DFT results

* KLi2NiO2 [I4/mmm]: r2SCAN meta-GGA calculated band gap 0.00 eV
* Ag<sub>8</sub>CuSn<sub>2</sub> [C2/m]: SG4 calculated band gap 0.00 eV
* PtSi<sub>2</sub>(1 1 0) surface [Pnnm], 12.3 Å film: HSE12+SOC calculated band gap 0.00 eV
* Pb<sub>2</sub>HgO<sub>2</sub>Cl<sub>2</sub> [C2/m], sheet, 2 layers: HSE06 hybrid DFT calculated band gap 3.53 eV